First-principles data

Crystal & Symmetry & Case & Functional & Remark & Result \\
\hline
TiSi2 & Fddd & free-standing 1.24 nm thick (111) film, with a the shortest axis and c the longest, 20 atomic layers, both faces Si-terminated and cut 0.28 Å above the next Si layer, with 4.4 N atoms/nm² adsorbed in an ordered layer on the top face & PBEsol on rescaled r²SCAN geometries & this method missed its lab check on elements' work functions & average work function of the top and bottom surfaces 4.85 eV \\
Al3Zr & I4/mmm & freestanding 1.94-nm-thick (001)-oriented thin film, D023 structure, 13 atomic layers, both faces Al-terminated and cut 2.14 Å above the next Al/Zr layer & PBEsol on rescaled r²SCAN geometries & this method missed its lab check on elements' work functions & workfunction ϕ 4.21 eV \\
OsSi & Pm-3m & free-standing [110] nanowire (d = 0.97 nm), 24 atoms per repeat, as Os12Si12 & RPBE on rescaled r²SCAN geometries & this method missed its lab check on elements' work functions & workfunction ϕ 4.44 eV \\
an adlayer of cod on Rh(100) & - & 1.82 nm² cell, cod: 1,5-cyclooctadiene & rev-vdW-DF2 & - & work function at an adsorbate density of 0.6 nm⁻² 4.70 eV; mean Bader partial charge summed over each adsorbate, at 0.6 adsorbates per square nanometer -0.12 e; work function at an adsorbate density of 1.1 nm⁻² 4.24 eV; mean Bader partial charge summed over each adsorbate, at 1.1 adsorbates per square nanometer -0.18 e; work function at an adsorbate density of 1.7 nm⁻² 3.81 eV; mean Bader partial charge summed over each adsorbate, at 1.7 adsorbates per square nanometer -0.25 e \\